Relaxed structures from a DFT study of the recoil ejection of F from the surface of initially bare Ge(100), with buckled dimers (p(2×2)), then modified (added F: 9.4 per nm²)

They can include metastable forms, forms that only their symmetry keeps from distorting, and reference structures, such as a clean host or a free molecule. Many lattices were held, and may come from another functional. Learned potentials proposed many of the starting structures, and made any amorphous part.

A slab (12 F, 56 Ge and 16 H atoms), relaxed in r2SCAN with the first 32 atoms held:
84
Lattice="11.3135 0 0 0 11.3135 0 0 0 25" pbc="T T F"
H 3.683 0.842 2.007
H 9.322 0.855 2
H 4.815 1.974 2.007
H 10.459 1.992 2
H 0.855 3.665 2
H 6.498 3.683 2.007
H 1.992 4.802 2
H 7.63 4.815 2.007
H 3.665 6.511 2
H 9.34 6.498 2.007
H 4.802 7.649 2
H 10.472 7.63 2.007
H 0.842 9.34 2.007
H 6.511 9.322 2
H 1.974 10.472 2.007
H 7.649 10.459 2
Ge 2.828 0 2.938
Ge 8.485 0 2.938
Ge 0 2.828 2.938
Ge 5.657 2.828 2.938
Ge 2.828 5.657 2.938
Ge 8.485 5.657 2.938
Ge 0 8.485 2.938
Ge 5.657 8.485 2.938
Ge 1.414 1.414 4.353
Ge 7.071 1.414 4.353
Ge 4.243 4.243 4.353
Ge 9.899 4.243 4.353
Ge 1.414 7.071 4.353
Ge 7.071 7.071 4.353
Ge 4.243 9.899 4.353
Ge 9.899 9.899 4.353
Ge 5.634 0.023 5.772
Ge 2.848 2.809 5.771
Ge 8.49 2.824 5.757
Ge 5.66 5.654 5.757
Ge 11.291 5.679 5.772
Ge 2.833 8.481 5.757
Ge 8.504 8.466 5.771
Ge 0.003 11.311 5.757
Ge 1.413 4.244 7.119
Ge 7.07 9.901 7.119
Ge 9.903 1.411 7.164
Ge 7.075 4.241 7.167
Ge 4.246 7.068 7.164
Ge 1.419 9.897 7.167
Ge 4.241 1.416 7.269
Ge 9.898 7.073 7.269
Ge 0.022 2.849 8.542
Ge 2.808 5.636 8.541
Ge 5.679 8.506 8.542
Ge 8.465 11.292 8.541
Ge 5.699 2.871 8.655
Ge 8.444 5.616 8.657
Ge 0.042 8.528 8.655
Ge 2.787 11.273 8.657
Ge 1.343 1.406 10.021
Ge 7.142 1.424 10.017
Ge 9.892 4.172 10.019
Ge 4.253 4.315 10.019
Ge 1.486 7.081 10.017
Ge 7 7.062 10.021
Ge 4.235 9.829 10.019
Ge 9.91 9.972 10.019
F 4.245 1.416 11.196
F 9.902 7.072 11.196
Ge 10.786 0.527 11.313
Ge 9.01 2.304 11.309
Ge 2.831 2.829 11.303
Ge 0.015 5.645 11.304
Ge 5.13 6.184 11.313
Ge 3.353 7.96 11.309
Ge 8.488 8.486 11.303
Ge 5.672 11.301 11.304
F 1.421 4.247 11.512
F 7.077 9.904 11.512
F 8.564 2.741 12.947
F 2.907 8.398 12.947
F 5.571 0.087 13.031
F 11.221 0.089 12.954
F 2.918 2.738 13.032
F 5.564 5.746 12.954
F 11.228 5.744 13.031
F 8.575 8.395 13.032
